Calculated properties

crystal, symmetry, system, functional, remark, result
α-zirconium diantimonide, -, (120) facet, r2SCAN, -, surface energy 0.92 J/m²
TeSe, P1, -, r2SCAN, -, density 5.30 g/cm³; energy above competing phases 1 meV/atom; cohesive energy 2.41 eV/atom
HgAu4Ge2S7, "Cc, #9", -, r2SCAN, -, net magnetic moment 0.00 μB per atom
Li2SnSe3, "Cc, #9", -, r2SCAN+rVV10, -, net magnetic moment 0.00 μB per atom
AgScS2, R3m, (11-20) surface, RPBE, relaxed again to a volume 10% larger than its try's, adsorption energy of H by RPBE 1.23 eV
Na2AuSb, "Cmcm, #63", -, r2SCANh, -, net magnetic moment 0.00 μB per atom
Mo2BeB, "Amm2, #38", (102) facet, r2SCAN, -, surface energy 3.49 J/m²
hexagonal HoInO3, -, -, r2SCAN, -, volume 13.8 Å³ per atom